Computed values

r²SCAN+rVV10 predicts that tetraisopropoxohafnium adsorbed on non-crystalline HfO2 with 6.7 surface OH groups per square nanometer (2.39 nm² supercell) (remark: not checked against measurements; one patch of a glass that a learned potential made) has a molecular adsorption energy (negative if bound) of -3.46 eV.

r²SCAN+rVV10 predicts that TiBr4 adsorbed on a full inhibitor layer of aniline (bound by aniline → C6H6N* + ½ H2; 4.5 per nm²) on TiN(100) (clean surface) (1.78 nm² supercell) (remark: not checked against measurements) has a molecular adsorption energy (negative if bound) of -0.47 eV.